DFT results

Task: estimate the rev-vdW-DF2 result for SiMo4Ge7 (Pm) (+1% biaxial strain in the (001) plane).
Answer: average volume per atom 16.3 Å^3/atom

Task: estimate the GGA-PBEsol result for ZnCd5S5Se (P3m1).
Answer: average volume per atom 24.4 Å^3/atom

Q: What does SevenNet-l3i5 (machine-learned potential) give for TlCsCl3 (Fm-3m) (biaxial ε∥ = -2%, (001) plane)?
A: The average volume per atom is 35.4 Å^3/atom.

Q: What does PET-OMat-S (machine-learned potential) give for MoTa5C6 (C2/m)?
A: The average volume per atom is 11.1 Å^3/atom.